{"formula": "TlMgRbF4", "sg": "I4mm, no. 107", "xc": "optB88-vdW", "volume [Å³/atom]": 17}
{"formula": "ZnPdRhLi", "sg": "F-43m, no. 216", "xc": "optB88-vdW", "volume [Å³/atom]": 13}
{"formula": "NaKC2N2", "sg": "Pmc2_1, no. 26", "xc": "MACE-MPA-0 (machine-learned potential)", "remark": "doubtful: it relaxed to a cell whose proportions differ from the given one's by over 8%", "volume [Å³/atom]": 30}
{"formula": "manganese aluminum (MnAl)", "sg": "P4/mmm, no. 123", "xc": "BEEF-vdW", "volume [Å³/atom]": 13}